formula, space group, case, method, remark, result
AgF, "P6_3/mmc, #194", -2.4% (0001) biaxial strain, HSE06, doubtful: it relaxed to a cell whose proportions differ from the given one's by over 8%, lowest zone-centre optic mode frequency (negative when imaginary) 59.79 cm⁻¹
Al2Ga3N2P3, "R3m, #160", -, PBEsol, -, lowest zone-centre optic mode frequency (negative when imaginary) 58.46 cm⁻¹
AgS2Y, "P2_12_12_1, #19", cell parameters taken from YAgSe2, PBEsol, -, lowest zone-centre optic mode frequency (negative when imaginary) 24.68 cm⁻¹
Ta3MoO6, R3, on the lattice of V3MoO6, PBEsol, -, lowest zone-centre optic mode frequency (negative when imaginary) -69.04 cm⁻¹
Ba2BiNbO6, "R-3, #148", +2% (0001) biaxial strain, PBEsol, doubtful: two programs disagree under PBEsol, lowest zone-centre optic mode frequency (negative when imaginary) -38.63 cm⁻¹
Si2Ta, "Fddd, #70", -, PBEsol, -, lowest zone-centre optic mode frequency (negative when imaginary) 144.8 cm⁻¹
AgNbNiTa, "P4mm, #99", -, PET-OMat-S (machine-learned potential), -, lowest zone-centre optic mode frequency (negative when imaginary) 102.0 cm⁻¹
zinc blende AsB, -, +1.5% strain applied along the [001] axis, r²SCAN, -, lowest zone-centre optic mode frequency (negative when imaginary) 688.8 cm⁻¹
BiCl6Li2Na, "R3, #146", -, r²SCAN, -, lowest zone-centre optic mode frequency (negative when imaginary) 76.75 cm⁻¹
chalcopyrite GeSb2Zn, -, -3% (001) biaxial strain, r²SCAN, -, lowest zone-centre optic mode frequency (negative when imaginary) 51.84 cm⁻¹
Ba2F2OSe2Zn2, "I4/mmm, #139", -, PBEsol, -, lowest zone-centre optic mode frequency (negative when imaginary) 42.23 cm⁻¹; mean high-frequency relative permittivity 5.478; directionally averaged long-wavelength refractive index 2.341; birefringence (n_e − n_o) -0.274
O12TeY6, "R-3, #148", -, r²SCAN, -, lowest zone-centre optic mode frequency (negative when imaginary) 119.0 cm⁻¹
Ta5Zn, "P-62m, #189", -, HSE06, -, lowest zone-centre optic mode frequency (negative when imaginary) -50.76 cm⁻¹
SrPdZnGa2, I-4m2, -, PET-OMAD-S (machine-learned potential), -, lowest zone-centre optic mode frequency (negative when imaginary) 52.29 cm⁻¹
MgO3Sn, "Pnma, #62", cell parameters taken from CdSnO3, r²SCAN, -, lowest zone-centre optic mode frequency (negative when imaginary) -118.8 cm⁻¹
CaZn4Se4Te, Imm2, +1.5% shear strain between [100] and [010], PBEsol, -, lowest zone-centre optic mode frequency (negative when imaginary) 22.73 cm⁻¹